Computed values

ordered Sn0.5Ge0.5Se0.25S0.25Te0.5 (space group Pm, monoclinic), 1:1 superlattice / HSE / volume per atom: 27 Å³/atom
Ge2 Ni2 Y1 (space group P4/nmm, tetragonal) / HSE / volume per atom: 16 Å³/atom
ordered Zr0.5Ti0.5TaCo (space group Cmmm, orthorhombic), 1:1 superlattice / MACE-MPA-0 (machine-learned potential) / volume per atom: 16 Å³/atom
Cu4 Sc1 Sn1 (space group F-43m, cubic) / PET-OMat-S (machine-learned potential) / volume per atom: 15 Å³/atom
Al2 Br2 S1 Se1 (space group Pm, monoclinic) / PET-OMAD-S+D3(BJ) (machine-learned potential) / volume per atom: 24 Å³/atom
Al2 La1 O6 Sc1 (space group P4/mmm, tetragonal), 1:1 superlattice / r²SCAN / volume per atom: 10 Å³/atom
RhLiZnGa (space group Pm), 1 + 1 superlattice / PET-OMAD-S (machine-learned potential) / volume per atom: 13 Å³/atom
ordered Ti2Al0.5Ga0.5O (space group P-3m1, trigonal), 2:2 superlattice / GGA-PBEsol / volume per atom: 13 Å³/atom